Calculated properties

We ran r²SCAN on In3Ga2AlAs3N3 [P3m1] (remark: doubtful: it includes the strain energy of another functional's geometry) and found that its energy of mixing from In3Ga2AlAs6 and In3Ga2AlN6 in the P3m1 structure is 256.9 meV/atom.